First-principles data

## amorphous SiO2 with 4.1 OH per nm², etch step (*O)3SiF + HF(g) + HF(g) → (*O)2SiF2 + *OH + HF(g) (HF breaking the Si-O back bond, with a second HF as the proton's relay), at a site where one Si atom starts bonded to F at 1.59, O at 1.60, O at 1.62, O at 1.63 Å, 1.45 nm² cell
transition-state theory on ωB97M-V//r²SCAN+rVV10 results
remark: r2SCAN+rVV10 missed its lab check on barriers; a higher saddle may lie on the way; one patch of a glass that a learned potential made; one site of one small amorphous model; the reference surface relaxed to a lower form; the surface is metastable, as it has a lower form
log10 of the rate coefficient in s⁻¹ for crossing the activation barrier from the adsorbed state, 25 °C: -6.0
log10 of the rate coefficient in s⁻¹ for crossing the activation barrier from the adsorbed state, 250 °C: 1.6
log10 of the rate coefficient in s⁻¹ for crossing the activation barrier from the adsorbed state, 600 °C: 5.7

## clean Si(111)-2×2 with adatoms, reaction GeH3Cl(g) → GeH3* + Cl* (dissociative adsorption; GeH3 goes to the Si rest atom and Cl to the Si adatom) at an adatom and the nearest rest atom (bare Si and bare Si), 1.54 nm² cell
transition-state theory on r²SCAN+rVV10 results
remark: this method missed its lab check on barriers
lg(k/s⁻¹), adsorbed state → TS, at 800 °C: 10.4

## β-Si3N4(0001) with surface Si-H and NH densities of 6.0 and 6.0 nm⁻², etch step (*N)2(*NH)SiH + HF(g) + HF(g) → (*N)2(*NH)SiF + HF(g) + H2(g) (HF replacing H, with a second HF as the proton's relay), 1.50 nm² cell
transition-state theory on HSE06-D3(BJ)//r²SCAN+rVV10 with a ωB97M-V cluster correction results
remark: r2SCAN+rVV10 missed its lab check on barriers
log₁₀[k(25 °C)/s⁻¹] for reaction from the adsorbed complex: -16.5
log₁₀[k(250 °C)/s⁻¹] for reaction from the adsorbed complex: -4.3
log₁₀[k(600 °C)/s⁻¹] for reaction from the adsorbed complex: 2.2